transition-state theory on rev-vdW-DF2//r2SCAN+rVV10 run on Ge(100)-(2×1), with one H on each dimer atom, reaction Ge-H* + Hf(NMe2)4 → Ge-NMe2* + HfH(NMe2)3 (Hf(NMe2)4 = tetrakis(dimethylamido)hafnium), 1.28 nm² cell, gas at 10 Pa (remark: this method missed its lab check on sticking probabilities; a lower path may exist; with estimated vibrations) finished: log10 of the rate constant of the reaction from the adsorbed state in s⁻¹ (250 °C) = 2.8
r2SCAN+rVV10 run on α-cristobalite SiO₂(101) at a coverage of 4.9 Cl nm⁻², methoxo(methyl)bis(methylcyclopentadienyl)hafnium adsorbed, 1.63 nm² cell finished: shortest distance from the molecule's H to the surface's Cl = 2.85 Å, net Bader charge of the adsorbed molecule = 0.01 e
transition-state theory on optB88-vdW//r2SCAN+rVV10 run on bare Ru(0001), reaction Hf(NMe2)4 → Hf(NMe2)3* + NMe2* (Hf(NMe2)4 = tetrakis(dimethylamido)hafnium) at a full inhibitor layer of 1,2-ethanedithiol (bound by ethanedithiol → C2H5S2* + ½ H2; 3.2 per nm²), less one molecule per cell,, 1.57 nm² cell, gas at 10 Pa (remark: not checked against measurements; an unconfirmed saddle; the inhibitors move aside, over an unknown barrier; with estimated vibrations) finished: log10 of the rate constant of the reaction from the adsorbed state in s⁻¹ (250 °C) = -1.6
transition-state theory on rev-vdW-DF2//r2SCAN+rVV10 run on clean W(110), reaction Hf(NMe2)4 → Hf(NMe2)3* + NMe2* (Hf(NMe2)4 = tetrakis(dimethylamido)hafnium) at a full inhibitor layer of (3-aminopropyl)triethoxysilane (bound by APTES → SiC7H18NO2* + C2H5O*; 1.3 per nm²), 1.48 nm² cell, gas at 10 Pa (remark: not checked against measurements; a product has no bond to the surface, and might desorb; an unconfirmed saddle; its electronic state is in doubt; the product can fall back, so it assumes a further step that takes 1 s; the reference layer relaxed to a lower form; with estimated vibrations) finished: log10 of the net rate per site in s⁻¹, ignoring competing reactions (150 °C) = -34.8, log10 of the net rate per site in s⁻¹, ignoring competing reactions (250 °C) = -29.5, log10 of the net rate per site in s⁻¹, ignoring competing reactions (350 °C) = -26.9
rev-vdW-DF2//r2SCAN+rVV10 run on Cu₂O(100) with 5.6 μ-OH/nm² (a copper native-oxide model) bearing the O-MoOCl₃* product of O-H* + MoOCl₄ → O-MoOCl₃* + HCl, reaction MoOCl3* + H2 → MoHOCl2* + HCl, 1.43 nm² cell (remark: not checked against measurements; the precursor's own reaction is doubtful) finished: activation barrier (from the adsorbed state) = 1.05 eV, transition-state energy (relative to the separated reactants) = 0.96 eV, reaction energy (from the separated reactants to the adsorbed products) = 0.93 eV, reaction energy (from the separated reactants to the separated products) = 1.22 eV, desorption energy of the gaseous product = 0.28 eV
rev-vdW-DF2//r2SCAN+rVV10 run on clean Mo(110), dicarbonyl(cyclopentadienyl)cobalt adsorbed, 1.12 nm² cell (remark: this method missed its lab check on desorption; a structure isn't fully relaxed; the adsorbed molecule has a nearly broken bond) finished: molecular adsorption energy (negative if bound) = -4.38 eV
transition-state theory on rev-vdW-DF2//r2SCAN+rVV10 run on amorphous HfO2 with 6.7 OH per nm², butylsilane adsorbed, 1.19 nm² cell (remark: not checked against measurements; one patch of a glass that a learned potential made) finished: Arrhenius activation energy of molecular desorption (250 °C) = 0.60 eV, log10 of the rate constant of molecular desorption in s⁻¹ (150 °C) = 10.1, log10 of the rate constant of molecular desorption in s⁻¹ (250 °C) = 11.5, log10 of the rate constant of molecular desorption in s⁻¹ (350 °C) = 12.4, log10 of the rate constant of molecular desorption in s⁻¹ (450 °C) = 13.1
optB88-vdW//r2SCAN+rVV10 run on β-Si₃N₄(0001) with mixed OH/NH termination (6.0 and 6.0 groups per nm², respectively), reaction N-H* + Ru(C6H6)(chd) → N-Ru(chd)(C6H6·H)* (Ru(C6H6)(chd) = (benzene)(1,3-cyclohexadiene)ruthenium), 1.50 nm² cell (remark: r2SCAN+rVV10 missed its lab check on barriers; a lower path may exist; a structure isn't fully relaxed; other bonds change too; the saddle may be that of another motion; the slab has a lower form) finished: activation barrier (from the adsorbed state) = 3.09 eV, transition-state energy (relative to the separated reactants) = 2.23 eV
transition-state theory on r2SCAN+rVV10 run on clean TiN(100), Mo(CO)6 adsorbed on a full inhibitor layer of HCOOH (bound by HCOOH → CHO2* + ½ H2; 5.6 per nm²), less one molecule per cell,, 1.78 nm² cell, gas at 10 Pa (remark: not checked against measurements; its electronic state is in doubt; with estimated vibrations) finished: log10 of the equilibrium fractional coverage by the intact molecule, ignoring reactions (250 °C) = -5.7
rev-vdW-DF2//r2SCAN+rVV10 run on hydroxylated monoclinic ZrO2(-111), with 4.5 bridging OH per nm², carrying the product of O-H* + Ru(EtCp)(NC4H4) → O-Ru(EtCp)* + pyrrole, reaction Ru(EtCp)* + H2 → RuH(EtCp)* + H* (with that H on an atom that held the fragment), 1.33 nm² cell (remark: not checked against measurements; a barrierless path may exist; the precursor's own reaction is doubtful) finished: transition-state energy (relative to the separated reactants) = 0.50 eV
transition-state theory on rev-vdW-DF2//r2SCAN+rVV10 run on amorphous Ta2O5 with 4.7 OH per nm², carrying the product of Ru(PhEt)(Et-chd) → RuC8H12* + C8H10* (and then C8H10 leaves to the gas), reaction Ru(Et-chd)* + H2 → Ru(H2)* + Et-chd (with the co-reactant's H-H bond parted), 1.27 nm² cell, gas at 10 Pa (remark: not checked against measurements; a barrierless path may exist; a higher saddle may lie on the way; a lower path may exist; includes a rearrangement of the surface; one patch of a glass that a learned potential made; the precursor's own reaction is doubtful; the slab has a lower form) finished: Arrhenius activation energy of the reaction from the adsorbed state (250 °C) = 1.45 eV, log10 of the rate constant of the reaction from the adsorbed state in s⁻¹ (250 °C) = -0.7
transition-state theory on optB88-vdW//r2SCAN+rVV10 run on hydroxylated wurtzite ZnO(0001) (5.6 bridging OH/nm²), reaction O-H* + MoF6 → O-MoF5* + HF (with that O pulled off the surface in the product's settled form), 1.08 nm² cell, gas at 10 Pa (remark: r2SCAN+rVV10 missed its lab check on sticking probabilities; includes a rearrangement of the surface; the polar slab has an unscreened field; the saddle may be that of another motion) finished: log10 of the net rate per site in s⁻¹, ignoring competing reactions (150 °C) = 4.0, log10 of the net rate per site in s⁻¹, ignoring competing reactions (250 °C) = 4.2, log10 of the net rate per site in s⁻¹, ignoring competing reactions (350 °C) = 4.2, log10 of the net rate per site in s⁻¹, ignoring competing reactions (450 °C) = 4.1